| Crystal | Space group | Theory | Result |
|---|---|---|---|
| C$_{4}$H$_{4}$BrCuO$_{4}$PS | P2$_{1}$/c, monoclinic | r2SCAN+rVV10 | mean Bader basin volume V$_{Bader}$ of Cu 10.7 Å3; mean Bader basin volume V$_{Bader}$ of H 3.8 Å3; mean Bader basin volume V$_{Bader}$ of C 11.6 Å3; mean Bader basin volume V$_{Bader}$ of P 3.3 Å3; mean Bader basin volume V$_{Bader}$ of O 15.2 Å3; mean Bader basin volume V$_{Bader}$ of S 25.2 Å3 |
| K6LiFe24S26Cl | Pmm2 | r2SCAN shifted to the HSE06 gap | real part of the refractive index for E ∥ a at 589 nm 3.36; n$_{b}$(589 nm) 2.78; refractive index along the c axis at 589 nm 3.23 |
| Gd4VO4Se4 | C2/m | r²SCAN | magnetization M 0.08 Bohr magnetons per atom |
| SnSbTeSe$_{2}$ | P2$_{1}$/m, monoclinic | r2SCAN+rVV10 | plasma frequency 2.27 eV; r.m.s. Fermi speed 4.25 ×10⁵ m/s; figure of merit ρ$_{0λ}$ 43.9 ×10⁻¹⁶ Ω m²; minimum plasma frequency 1.52 eV; maximum plasma energy ħω_p 2.89 eV; ρλ along the most favorable axis 28.2 ×10⁻¹⁶ Ω m² |